First-principles data

| Compound | Space group | Method | Remark | Formation energy from the elements [eV atom⁻¹] |
|---|---|---|---|---|
| W2VSnS8 | #156 | rev-vdW-DF2 | - | -0.6 |
| Ca3HgO | Pm-3m | r2SCAN-L | - | -1.4 |
| HfZr2SiC4 | P3m1 | r²SCAN | - | -0.3 |
| Sr4Tl2Ge2BiAs | #6 | r²SCAN | doubtful: it includes the strain energy of another functional's geometry | -0.7 |
| CsKGa2Pb2 | #99 | r²SCAN | - | -0.2 |
| Ni8AuCuSn2 | #156 | GGA-PBEsol | - | -0.1 |
| Ti2CuAl | #47 | optB88-vdW | - | -0.2 |
| Hf5Al2C3 | #166 | vdW-DF-C09 | - | -0.9 |